compound	system	method	Er–Te nearest-neighbour bond length for charge -1 [Å]	Er displacement from the ideal lattice site, charge state -1 [Å]
TeZn	substitutional erbium on the zinc site (Er_Zn)	HSE06	2.87	0.33